DFT results

crystal	symmetry	system	theory	remark	result
TaW₃	Immm	under biaxial strain of +1% in the (001) plane	EAM (force field)	-	volume 16.5 Å³ per atom
Fe₂Si	P3̄m1	sheared by +1.5% between the [0001] and [112̄0] axes	CHGNet 0.3.0 (machine-learned potential)	-	energy relative to the unstrained cell 0.191 meV/atom; shear stress 0.385 GPa
Ti₆In₂CN	Fm3̄m	-	r²SCAN	-	longitudinal speed of sound in a polycrystal 6.404 km/s; transverse speed of sound in a polycrystal 3.292 km/s; elastic Debye temperature 445.6 K
Ba₂Ni₂In	R3̄m	-	PET-OMat-S (machine-learned potential)	-	elastic constant C11 58.22 GPa; elastic constant C12 30.94 GPa; elastic constant C13 0.88 GPa; elastic constant C33 22.64 GPa; elastic constant C44 -3.05 GPa
purple gold (AuAl₂)	-	under biaxial strain of -1.5% in the (111) plane	HSE06	-	density of states within about 0.2 eV of the Fermi level 0.263 states/eV per atom; mean Fermi velocity 12.09 10⁵ m/s; energy relative to the unstrained cell 3.322 meV/atom; mean in-plane stress, positive in tension -2.236 GPa
Y₆TeO₁₂	R3̄	-	GW (G0W0@r²SCAN)	-	computed smallest direct gap 5.421 eV
BaMgTl2Cl6	R-3	-	HSE06	without LO-TO splitting	highest zone-center phonon 246 cm⁻¹
Pt₄Au	I4/m	-	EAM (force field)	-	volume 15.4 Å³ per atom
ZrSe₂	R3̄m	-	r²SCAN+rVV10	-	lowest optical phonon at the zone centre (negative if imaginary) 113.7 cm⁻¹
ordered Cs₀.₅Rb₀.₅LaO₂	P6̄m2	-	MS-PBEl	-	electron effective mass 0.65 electron masses
HfTeHI	Cm	-	TASK	-	computed band gap 2.13 eV
TaV₂S₅Se	P3m1	-	rVV10	-	elastic constant C13 13.19 GPa; elastic constant C33 49.15 GPa; elastic constant C44 10.89 GPa; largest spin moment on one atom 0.837 μB; Poisson's ratio (Hill average) 0.266
Mg₆Hf₂ZrIn₃	C2/m	pressure: 4 GPa	PBEsol	-	volume 19.7 Å³ per atom
ordered Mg₀.₅Cd₀.₅Pt	I4/mmm	-	PBEsol	-	volume 16.0 Å³ per atom
Nb₄W	I4/m	under biaxial strain of +1.5% in the (001) plane	HSE06	-	density of states within about 0.2 eV of the Fermi level 0.946 states/eV per atom; energy relative to the unstrained cell 3.943 meV/atom; mean in-plane stress, positive in tension 1.843 GPa
CaZrO₃	R3̄	-	r²SCAN+D3(BJ)	-	electron effective mass 1.94 electron masses
ZnHfN₂	I4̄2d	-	LDA	-	computed smallest direct gap 2.523 eV
TaSbO₅	P4/nmm	-	HSE06	-	formation energy -1.99 eV per atom
ordered Mg₀.₂₅Zn₀.₇₅S₀.₇₅Se₀.₂₅	R3m	-	r²SCAN	-	lattice constant a 3.906 Å; lattice constant c 38.35 Å; density 3.889 g/cm³; mean distance to the nearest neighbour 2.363 Å
SrAgNiZn	R3m	fixed SrIrNiZn cell	r²SCAN	-	computed band gap 0.00 eV
Mg₆IrRh₂	P3̄m1	-	HSE06	-	density of states within about 0.2 eV of the Fermi level 0.259 states/eV per atom
Mg₂PdO₄	Cmmm	-	HSE06	-	formation energy -1.83 eV per atom
HfW3S6Te2	P3m1	-	r²SCAN+D3(BJ)	-	computed band gap 0.00 eV
MnAl	P4/mmm	pressure: 15 GPa	PBEsol	doubtful: the cells may differ in a second way, such as a distortion that only some of them made, so their differences needn't come from the stated change	density of states within about 0.2 eV of the Fermi level 1.030 states/eV per atom; mean Fermi velocity 2.795 10⁵ m/s